Simulation summary

Crystal & Space group & System & Method & Remark & Highest power factor over relaxation time (300 K) [×10¹⁰ W/(m K² s)] & Highest power factor over relaxation time (600 K) [×10¹⁰ W/(m K² s)] & Highest power factor over relaxation time (900 K) [×10¹⁰ W/(m K² s)] \\
\hline
C3H9Li2NO7S & P-1 & valence-band holes & r²SCAN+SOC & The holes are so heavy that they may hop rather than move in bands, which the calculation assumes & 1.6 & 1.9 & 1.9 \\
CdPd3O4 & Pm-3n & valence-band holes & r²SCAN+SOC & The undoped crystal's own electrons and holes change the coefficient by 10 μV/K or more up to 10²⁰ per cm³ at 300 K, up to 10²¹ at 600 K and up to 10²¹ at 900 K, and the second set's often at heavier doping and lower temperature too. Those values, of which some even have their sign reversed, hang on the overlap, and on giving electrons and holes the same relaxation time. r2SCAN can close a real gap & 19 & 30 & 29 \\